Computed values

1. Ru(0001) surface with a 1/4 ML p(2×2) oxygen adlayer in hcp hollow sites, surface Ru atom (bonded to O and 9 Ru, and to C of the adsorbate; 1.1 Å below the adsorbate-free surface's top heavy atom; one of 2 alike) beside intact adsorbed CH2, 0.99 nm⁻² coverage: r2SCAN+rVV10 bond length Ru-O 2.04 Å, shortest bond length Ru-Ru 2.60 Å, longest bond length Ru-Ru 2.84 Å, bond length Ru-C (to the adsorbate) 2.03 Å